* surface reaction CH$_{3}$C(CH)NC(CH$_{3}$)NC(CH$_{2}$)CH$_{2}$* + O* ⟶ CH$_{3}$C(C)NC(CH$_{3}$)NC(CH$_{2}$)CH$_{2}$* + OH* on the Cu(111) slab: rev-vdW-DF2 (remark: not checked against measurements) reaction energy (each species adsorbed separately) 0.45 eV
* elementary step SiF$_{2}$* + * → SiF* + F* on CoSi$_{2}$(111) with Si termination: optB88-vdW//rev-vdW-DF2 (remark: not checked against measurements) reaction energy (each species adsorbed separately) 0.40 eV
* reaction Mo((CH3)3CNH)(NH2)* + H* → Mo(NH2)* + (CH3)3CNH2* on Mo/N-terminated β-Mo2N(001): r²SCAN+rVV10//rev-vdW-DF2 (remark: this method puts whole depositions too far uphill; the program warned about an electronic state) reaction energy (each species adsorbed separately) 1.07 eV
* the reaction Ti(N(CH3)2)2CpN* → Ti(N(CH3)2)2(Cp)* + N* on N/Ti-terminated TiN(100): rev-vdW-DF2 (remark: this method puts whole depositions too far uphill) reaction energy (each species adsorbed separately) 1.42 eV
* the reaction CCHCHCC(C)O* → CHCHCC(C)O* + C* on Ir(211): r²SCAN+rVV10//rev-vdW-DF2 (remark: not checked against measurements) reaction energy (each species adsorbed separately) -0.01 eV
* SiH$_{2}$N(CH$_{3}$)$_{2}$(ads) → SiHN(CH$_{3}$)$_{2}$(ads) + H(ads) on Si-terminated IrSi(011) (axes b < a < c): r²SCAN+rVV10//rev-vdW-DF2 (remark: not checked against measurements) reaction energy (each species adsorbed separately) -0.28 eV
* the reaction C2H2* + O* → CHC* + OH* on Ni(111): rev-vdW-DF2 (remark: not checked against measurements) reaction energy (each species adsorbed separately) 0.54 eV
* the reaction Mo((CH3)3CN)2(N(CH3)2)2* → Mo(CH3C(CH2)(CH3)N)((CH3)3CN)(N(CH3)2)2* + H* on Mo(111): r²SCAN+rVV10//rev-vdW-DF2 (remark: this method puts whole depositions too far uphill) reaction energy (each species adsorbed separately) -0.33 eV
* 2×1-reconstructed clean Si(001) surface at −3.0% biaxial in-plane strain, reaction Sb (adatom) + Si (top layer) → Sb (top layer) + Si (adatom) (an adatom's exchange into the top layer), A = 2.22 nm² per surface cell: HSE06-D3(BJ)//r²SCAN+rVV10 (remark: not checked against measurements) reaction energy -0.09 eV
* reaction WH2(Cp)* → WH2* + (Cp)* on W(110): optB88-vdW//rev-vdW-DF2 (remark: this method puts whole depositions too far uphill) reaction energy (each species adsorbed separately) 0.16 eV
* PF$_{3}$* → PF$_{2}$* + F* on Al/Rh-terminated RhAl(110): rev-vdW-DF2 (remark: not checked against measurements) reaction energy (each species adsorbed separately) -0.20 eV
* amorphous SiO2 with 4.1 OH per nm², reaction O-[C5H13O2Si]* + Hf(OtBu)4 → O-Hf(OtBu)3* + [C5H13O2Si]OtBu (Hf(OtBu)4 = tetrakis(tert-butoxo)hafnium) at a full inhibitor layer of trimethoxy(propyl)silane (bound by Si(nPr)(OMe)3 + H* → SiC5H13O2* + CH4O; 2.8 per nm²), less one molecule per cell,, 1.45 nm² cell: rev-vdW-DF2//r²SCAN+rVV10 (remark: not checked against measurements; one patch of a glass that a learned potential made; the separated products may be too high; the slab has a lower form) reaction energy (from the separated reactants to the separated products) -0.32 eV
* Ti(CH$_{3}$C(CH$_{2}$)CH$_{3}$)Cl$_{3}$* → TiCl$_{3}$* + CH$_{3}$C(CH$_{2}$)CH$_{3}$* on the Al-terminated Al$_{3}$Ti(110) surface: rev-vdW-DF2 (remark: this method puts whole depositions too far uphill) reaction energy (each species adsorbed separately) 0.19 eV
* amorphous TiO2 with 4.1 OH per nm², reaction Ru(tmm)(CO)3 → Ru(tmm)(CO)2* + CO (Ru(tmm)(CO)3 = tricarbonyl(trimethylenemethane)ruthenium) at a full inhibitor layer of 3-hexyne (bound by hexyne + H* → C6H11*; 2.7 per nm²), less one molecule per cell,, 1.46 nm² cell: ωB97M-V//r²SCAN+rVV10 (remark: not checked against measurements; one patch of a glass that a learned potential made; the separated products may be too high) reaction energy (from the separated reactants to the separated products) 0.45 eV
* OH-terminated amorphous HfO$_{2}$ (6.7 OH nm⁻²), reaction O-H* + HfCpCl3 → O-HfCl3* + CpH (HfCpCl3 = trichloro(cyclopentadienyl)hafnium) at a full inhibitor layer of bis(dimethylamino)dimethylsilane (bound by SiMe2(NMe2)2 + H* → SiC4H12N* + C2H7N; 1.7 per nm²), less one molecule per cell,, A = 1.19 nm² per cell: r²SCAN+rVV10 (remark: not checked against measurements; includes a rearrangement of the surface; one patch of a glass that a learned potential made; other bonds change too) reaction energy (from the separated reactants to the adsorbed products) -1.50 eV
* Cl atom transfer from adsorbed Si$_{2}$Cl$_{6}$ to the Si-terminated C54-TiSi$_{2}$(111) surface, leaving SiCl$_{2}$SiCl$_{3}$*: rev-vdW-DF2 (remark: not checked against measurements) reaction energy (each species adsorbed separately) -0.95 eV
* Langmuir–Hinshelwood step MoF$_{5}$* + H* → MoF$_{4}$* + HF* on the Si-terminated (10-11) plane of hexagonal-phase MoSi$_{2}$: rev-vdW-DF2 (remark: this method puts whole depositions too far uphill; the surface itself rearranges) reaction energy (each species adsorbed separately) 0.84 eV
* clean Ru(0001) surface, reaction [C4H4S]* + Ru(tmm)(CO)3 → [C4H4S]Ru(tmm)(CO)2* + CO (Ru(tmm)(CO)3 = tricarbonyl(trimethylenemethane)ruthenium) at a full inhibitor layer of thiophene (bound by thiophene → C4H4S*; 2.5 per nm²), A = 1.57 nm² per cell: optB88-vdW//r²SCAN+rVV10 (remark: not checked against measurements; the separated products may be too high) reaction energy (from the separated reactants to the separated products) 0.42 eV
* CHCHCH(ads) → CHCHC(ads) + H(ads) on the Rh(211) surface: optB88-vdW//rev-vdW-DF2 (remark: not checked against measurements) reaction energy (each species adsorbed separately) -0.47 eV
* OH-terminated amorphous Al$_{2}$O$_{3}$ (7.2 OH nm⁻²), reaction acetone → C3H5O* + H* (as an enolate), A = 1.11 nm² per cell: optB88-vdW//r²SCAN+rVV10 (remark: not checked against measurements; one patch of a glass that a learned potential made; other bonds change too; the slab has a lower form) reaction energy (from the separated reactants to the adsorbed products, with the surface annealed) -0.72 eV
* non-crystalline La$_{2}$Si$_{2}$O$_{7}$, reaction Si-O + H2O → Si-OH + H-O of one molecule with one Si-O bond, minimum over the sampled bonds of this type: r²SCAN on r²SCAN+rVV10 geometries (remark: the same calculation in r2SCAN+rVV10 missed its lab check on reaction energies; a learned potential made the glass; the search is unsure in glasses with a metal) reaction energy (from the free gas and the empty glass, negative if favourable) -1.13 eV
* amorphous Si$_{3}$N$_{4}$ with 4.3×10¹⁴ cm⁻² NH$_{2}$ and 4.3×10¹⁴ cm⁻² NH, reaction [C2H3O2]* + MoCl5 → Cl* + [C2H3O2]MoCl4 at a full inhibitor layer of acetic acid (bound by AcOH + NH2* → C2H3O2* + NH3; 4.3 per nm²), A = 1.16 nm² per cell: optB88-vdW//r²SCAN+rVV10 (remark: not checked against measurements; its edge-sharing tetrahedra may be unusually reactive; one patch of a glass that a learned potential made; the slab has a lower form) reaction energy (from the separated reactants to the adsorbed products) -0.50 eV, reaction energy (from the separated reactants to the separated products) 0.05 eV
* Ti(0001) with 0.8 Cl per nm² on its terrace, etch step *Ti + *Cl → TiCl(g) (the Ti is an adatom, and takes Cl from the terrace), 1.19 nm² cell: r²SCAN+rVV10 (remark: not checked against measurements; r2SCAN+rVV10's magnetism here may be an artefact) reaction energy (to the adsorbed products, before desorption) 0.04 eV
* non-crystalline Si$_{2}$N$_{2}$O, reaction Si-N + HBr → Si-Br + H-N of one molecule with one Si-N bond, attack at Si bearing 1 O and 3 N, on one 1.87 Å bond picked for its low-lying product, the leaving N shared by 3 Si at 89° and 153° to the bond: rev-vdW-DF2 on r²SCAN+rVV10 geometries (remark: the same calculation in r2SCAN+rVV10 missed its lab check on reaction energies; a learned potential made the glass) reaction energy (from the free gas and the empty glass, negative if favourable) -0.69 eV
* Si(100)-(2×1), with one H on each dimer atom, reaction Si-H* + B2H6 → Si-B2H5* + H2, 1.18 nm² cell: r²SCAN+rVV10 (remark: not checked against measurements; other bonds change too) reaction energy (from the separated reactants to the separated products) -0.04 eV
* the reaction SiF* → F* + Si* on Si-terminated Mo3Si(110): rev-vdW-DF2 (remark: not checked against measurements) reaction energy (each species adsorbed separately) -0.08 eV
* O$_{2}$(a) → 2 O(a) step on a NbSi$_{2}$(10-12) slab with Si termination: optB88-vdW//rev-vdW-DF2 (remark: not checked against measurements; the surface itself rearranges) reaction energy (each species adsorbed separately) -5.29 eV
* NiAl(110) with a terrace F coverage of 4.3 nm⁻², etch step *NiF + *F → NiF2(g) (the Ni is an adatom, and takes F from the terrace), surface area of 0.92 nm² per cell: r²SCAN+rVV10 (remark: not checked against measurements; the open-shell product is less sure) reaction energy (to the separated products) 3.34 eV, desorption energy of the gaseous product 3.44 eV, desorption energy of the gaseous product (from its lowest adsorbed form found) 3.68 eV
* OH-terminated amorphous Ta$_{2}$O$_{5}$ (4.7 OH nm⁻²), reaction [C2H5O]* + Hf(NMe2)4 → NMe2* + [C2H5O]Hf(NMe2)3 (Hf(NMe2)4 = tetrakis(dimethylamido)hafnium) at a full inhibitor layer of ethanol (bound by EtOH + OH* → C2H5O* + H2O; 4.7 per nm²), A = 1.27 nm² per cell: r²SCAN+rVV10 (remark: not checked against measurements; in the adsorbed product the ligand only bridges to the surface; one patch of a glass that a learned potential made; the slab has a lower form) reaction energy (from the separated reactants to the adsorbed products) -1.43 eV
* Si(001)-(2×1):H with rebonded SB steps, reaction H* + H* → H2(g) (recombinative desorption) at the two atoms of the upper terrace's last dimer (Ge-H and Ge-H), A = 4.73 nm² per surface cell: RPBE//r²SCAN+rVV10 (remark: not checked against measurements) reaction energy (to the separated products) 1.00 eV, reaction energy (to the adsorbed products, before desorption) 1.01 eV, desorption energy of the gaseous product -0.01 eV
* reaction chain-C6* → CCCC* + C2* on Si-terminated tetragonal WSi2(112), chain-C6: a chain of bare carbon atoms: RPBE//rev-vdW-DF2 (remark: not checked against measurements) reaction energy (each species adsorbed separately) 1.14 eV
* the reaction Cu(iPr-amd)* → Cu(CH3CH(CH2)NC(CH3)NCH(CH3)CH3)* + H* on Al-terminated θ-CuAl2(001), iPr-amd: N,N'-diisopropylacetamidinate: optB88-vdW//rev-vdW-DF2 (remark: this method puts whole depositions too far uphill) reaction energy (each species adsorbed separately) 0.12 eV